- diamond cubic elemental silicon (Fd-3m), substitutional gold impurity paired with a chromium interstitial, charge -1, spin 2, about Cs symmetry, nucleus: Au with 4 Si at 2.32 to 2.48 Å and 1 Cr at 2.59 Å, part of the defect, 2.59 Å from the atom with the most spin: DFT-HSE06 (remark: transition-metal guests' couplings missed their lab check; sensitive to the k-mesh; rough, as it's sensitive to the k-mesh) principal ¹⁹⁷Au hyperfine value (smallest in size) 2.75 MHz, principal ¹⁹⁷Au hyperfine value (middle in size) 10.7 MHz, principal ¹⁹⁷Au hyperfine value (largest in size) 11.8 MHz, core-polarization part of the isotropic ¹⁹⁷Au hyperfine coupling 0.21 MHz
- carbon (C) (Fd-3m), substitutional gold impurity, charge 0, spin 3/2, about Td symmetry, nucleus: Au with 4 C at 1.91 Å, part of the defect and with the most spin: DFT-HSE06 (remark: transition-metal guests' couplings missed their lab check; the orbital term is left out, and may be large) principal ¹⁹⁷Au hyperfine value (smallest in size) -84.7 MHz, principal ¹⁹⁷Au hyperfine value (middle in size) -84.7 MHz, principal ¹⁹⁷Au hyperfine value (largest in size) -84.7 MHz, core-polarization part of the isotropic ¹⁹⁷Au hyperfine coupling -14.4 MHz